{"formula": "rhombohedral ReSTe", "sg": "R3m, no. 160", "case": "two-dimensional crystal, 2 layers", "xc": "r2SCAN+rVV10+SOC", "N(E) within ~0.2 eV of E_F [states/eV per atom]": 0.798}
{"formula": "cubic Li₂AgSn(110) surface", "sg": "Fm3̄m, no. 225", "case": "6.7 Å film", "xc": "LDA", "remark": "doubtful", "N(E) within ~0.2 eV of E_F [states/eV per atom]": 0.395}
{"formula": "tetragonal Co₂NiSi₆(100) surface", "sg": "I4/mmm, no. 139", "case": "5.6 Å film", "xc": "WC", "N(E) within ~0.2 eV of E_F [states/eV per atom]": 0.468}
{"formula": "orthorhombic TaNb₂C₃(010) surface", "sg": "Immm, no. 71", "case": "6.7 Å film", "xc": "rev-vdW-DF2", "N(E) within ~0.2 eV of E_F [states/eV per atom]": 0.410}